First-principles data

wurtzite GaN (P63mc), Sc on Ga's site next to interstitial N, charge +2, spin 1/2, about Cs symmetry, nucleus: Ga with 4 N at 1.92 to 1.97 Å, 4.68 Å from the atom with the most spin, mean of 2 alike
functional: HSE
remark: the isotropic part lacks core polarization
isotropic ⁶⁹Ga hyperfine coupling a: 3.69 MHz
axial ⁶⁹Ga hyperfine coupling b (A∥ = a + 2b): 0.76 MHz

beta-Ga2O3 (No. 12), tin-magnesium pair (SnGa–MgGa), charge +1, spin 1/2, on the Ga site with 6 O at a mean 2.00 Å and the Ga site with 6 O at a mean 2.00 Å, about C1 symmetry, nucleus: Ga with 6 O at 1.93 to 2.09 Å, 2.09 Å from the atom with the most spin
functional: DD-PBE0 on HSE06 geometries
remark: the isotropic part lacks core polarization
isotropic ⁶⁹Ga hyperfine coupling a: -40.7 MHz
axial ⁶⁹Ga hyperfine coupling b (A∥ = a + 2b): -0.33 MHz